formula & symmetry & case & method & remark & result \\
\hline
single Ir atom on freestanding 1H-phase WS2 monolayer with both S atoms removed from each of two neighbouring columns & - & - & r2SCAN+rVV10 & this method missed its lab check & binding energy at the most stable site, relative to the free atom (positive = bound) 5.70 eV; penetration transition-state energy vs. free atom -4.58 eV; energy change on moving one Ir atom from the bulk to its most stable site 1.88 eV; transition-state energy for passing through the sheet, relative to bulk Ir 3.00 eV; ΔE at the most stable site, relative to an adatom on the defect-free sheet -2.89 eV; E_TS for penetration vs. adatom on the pristine sheet -1.77 eV \\
single Ni adatom on a free-standing pristine 1T-SnS2 monolayer & - & - & rev-vdW-DF2 on r2SCAN+rVV10 geometries & the same calculation in r2SCAN+rVV10 missed its lab check & binding energy at the most stable site, relative to the free atom (positive = bound) 4.61 eV; penetration transition-state energy vs. free atom -2.49 eV \\
free-standing h-BN monolayer with one B vacancy and one Mo adatom, at 6% biaxial tensile strain & - & - & HSE06+rVV10 on r2SCAN+rVV10 geometries & the same calculation in r2SCAN+rVV10 missed its lab check & binding energy at the most stable site, relative to the free atom (positive = bound) 9.87 eV; penetration transition-state energy vs. free atom -9.44 eV; ΔE at the most stable site, relative to an adatom on the defect-free sheet -9.60 eV; E_TS for penetration vs. adatom on the pristine sheet -9.17 eV \\
Sb adatom on free-standing graphene with a divacancy & - & - & RPBE on r2SCAN+rVV10 geometries & the same calculation in r2SCAN+rVV10 missed its lab check & binding energy at the most stable site, relative to the free atom (positive = bound) 2.81 eV; penetration transition-state energy vs. free atom -1.63 eV; ΔE at the most stable site, relative to an adatom on the defect-free sheet -2.89 eV; E_TS for penetration vs. adatom on the pristine sheet -1.71 eV \\
Cu (copper) & Fm-3m & substitutional Ru-F pair (both on Cu sites), 108-site supercell, 4.05 Å apart, on lattice sites 3.57 Å apart, sharing no host neighbours & PBEsol on rescaled r2SCAN geometries & the same calculation in r2SCAN missed its lab check on indium's pairs in Cu and Ag & binding energy E_b (positive values indicate an attractive interaction) -0.001 eV \\
one Cu atom on free-standing pristine monolayer InSe & - & - & rev-vdW-DF2 on r2SCAN+rVV10 geometries & the same calculation in r2SCAN+rVV10 missed its lab check & binding energy at the most stable site, relative to the free atom (positive = bound) 1.82 eV \\
lone tin atom on a free-standing one-layer 1T-PtSe2 membrane with two Se vacancies, one in each face and as near each other as possible & - & - & HSE06+rVV10 on r2SCAN+rVV10 geometries & the same calculation in r2SCAN+rVV10 missed its lab check; may not be converged & binding energy at the most stable site, relative to the free atom (positive = bound) 4.47 eV; penetration transition-state energy vs. free atom -3.22 eV; ΔE at the most stable site, relative to an adatom on the defect-free sheet -2.87 eV; E_TS for penetration vs. adatom on the pristine sheet -1.62 eV \\
one Mg atom on free-standing monolayer 1H-NbS2 with one S vacancy in the upper face & - & - & r2SCAN+rVV10 on rev-vdW-DF2 geometries & this method missed its lab check; noisy, as this method makes the sheet falsely magnetic; a site away from the opening is lower & binding energy at the most stable site, relative to the free atom (positive = bound) 2.48 eV; ΔE at the most stable site, relative to an adatom on the defect-free sheet 0.55 eV \\
one Fe atom on free-standing pristine monolayer 1T-TiS2 & - & - & rev-vdW-DF2 on r2SCAN+rVV10 geometries & the same calculation in r2SCAN+rVV10 missed its lab check & binding energy at the most stable site, relative to the free atom (positive = bound) 4.45 eV; penetration transition-state energy vs. free atom -2.53 eV \\
single N atom on pristine freestanding graphene & - & - & r2SCAN+rVV10 & barely checked against measurements & binding energy at the most stable site (relative to the free atom, positive if bound) 0.45 eV; energy relative to ½ N2 (at its deepest site) 4.32 eV \\
one Li adatom on free-standing graphene with an isolated C vacancy at a biaxial tensile strain of 6% & - & - & rev-vdW-DF2 on r2SCAN+rVV10 geometries & the same calculation in r2SCAN+rVV10 missed its lab check & binding energy at the most stable site, relative to the free atom (positive = bound) 3.44 eV; penetration transition-state energy vs. free atom -2.27 eV; ΔE at the most stable site, relative to an adatom on the defect-free sheet -1.61 eV; E_TS for penetration vs. adatom on the pristine sheet -0.44 eV \\
single Ni atom on freestanding 1H-WS2 monolayer with one S vacancy in the top S layer & - & - & r2SCAN+rVV10 & this method missed its lab check & binding energy at the most stable site, relative to the free atom (positive = bound) 4.25 eV; penetration transition-state energy vs. free atom 0.51 eV; energy change on moving one Ni atom from the bulk to its most stable site 0.60 eV; transition-state energy for passing through the sheet, relative to bulk Ni 5.36 eV; ΔE at the most stable site, relative to an adatom on the defect-free sheet -1.25 eV; E_TS for penetration vs. adatom on the pristine sheet 3.50 eV \\
Mo (molybdenum) & Im-3m & Ti_Mo-H_i pair, 1.83 Å pair in a 108-site cell, 2 host atoms common to both first shells, H–Mo coordination number 3 & DFT-r2SCAN & not checked against measurements & binding energy E_b (positive values indicate an attractive interaction) 0.245 eV \\
one Ag atom on free-standing monolayer graphene with a V2 defect singly H-terminated at all 4 rim sites & - & - & RPBE on r2SCAN+rVV10 geometries & the same calculation in r2SCAN+rVV10 missed its lab check & binding energy at the most stable site, relative to the free atom (positive = bound) -0.06 eV; penetration transition-state energy vs. free atom 2.73 eV; ΔE at the most stable site, relative to an adatom on the defect-free sheet -0.18 eV; E_TS for penetration vs. adatom on the pristine sheet 2.49 eV \\
one K atom on unsupported monolayer 1H-MoS2 with a 21.8° tilt boundary of pentagon-heptagon pairs, S-S bonded & - & - & RPBE on r2SCAN+rVV10 geometries & the same calculation in r2SCAN+rVV10 missed its lab check & binding energy at the most stable site, relative to the free atom (positive = bound) 2.32 eV; penetration transition-state energy vs. free atom 4.87 eV; ΔE at the most stable site, relative to an adatom on the defect-free sheet -1.10 eV; E_TS for penetration vs. adatom on the pristine sheet 6.09 eV \\
one Sn atom on unsupported monolayer 1H-MoS2 with a 21.8° tilt boundary of pentagon-heptagon pairs, Mo-Mo bonded & - & - & HSE06+rVV10 on r2SCAN+rVV10 geometries & the same calculation in r2SCAN+rVV10 missed its lab check & binding energy at the most stable site, relative to the free atom (positive = bound) 3.98 eV; penetration transition-state energy vs. free atom -1.46 eV; ΔE at the most stable site, relative to an adatom on the defect-free sheet -2.83 eV; E_TS for penetration vs. adatom on the pristine sheet -0.30 eV \\